DFT results

## T-phase (P42/nmc) Hf₀.₅Zr₀.₅O₂ (100) film with 8 layers of metal ions and vacuum on both sides, 3.6 x 3.6 x 5.2 Å reference cell for hkl, interleaved Hf and Zr planes, top and bottom surfaces each with 1 HCl adsorbed per 37 Å² cell
r2SCAN+rVV10 results
remark: not checked against measurements
tensile (+) or compressive (−) surface stress along the cell's 5.18 Å axis: -1.19 N/m
surface stress f_⊥ (perpendicular to the 5.18 Å cell edge, positive for tension): 1.82 N/m
abs. shear surface stress (along the 5.18 Å cell axis): 0.84 N/m